Calculated properties

1. InGaZnO4 in the amorphous phase, Zn atom (bonded to 4 O; 2.33 Å from the defect) at interstitial H (charge -1; as H on metal; nearest metals Ga at 1.8 Å, In at 2.0 Å, Zn at 2.3 Å, Ga at 2.9 Å and In at 3.2 Å): HSE06 on r2SCAN geometries (remark: such values missed their lab check; a learned potential made the glass; usually not the lowest form at this charge; includes a lasting rearrangement of the glass) C_Q(⁶⁷Zn) -18.0 MHz